Calculated properties

CaMn3Cl8 [R-3m] by r2SCAN+U+rVV10 → average manganese spin moment with its induced spin polarisation included 5 Bohr magnetons
K2RhBr2Cl4 [I4/mmm] by DFT-r2SCAN → average rhodium spin moment with its induced spin polarisation included 1 Bohr magnetons
Hf6FeSn2 [P-62m] by DFT-r2SCAN → average iron spin moment with its induced spin polarisation included 0.88 Bohr magnetons
Pd3Pt2Au [P4/mmm] by DFT-r2SCAN → average platinum spin moment with its induced spin polarisation included 0.50 Bohr magnetons
NbV2Au2 [I4/mmm] by DFT-r2SCAN (remark: With all its spins parallel, the crystal lies 141 meV per spin above this order in r2SCAN, which is far less than in the model. So its spins don't follow the model, and none of these values can be relied on) → average vanadium spin moment with its induced spin polarisation included 1.71 Bohr magnetons
Ag2CoV2S6 [C2/m] by DFT-r2SCAN → average vanadium spin moment with its induced spin polarisation included 1.5 Bohr magnetons
FePO4·H2O [C2/c] by r2SCAN+U → average iron spin moment with its induced spin polarisation included 5 Bohr magnetons
NaGdTi2O6 [Pmn2_1] by DFT-r2SCAN → average gadolinium spin moment with its induced spin polarisation included 7 Bohr magnetons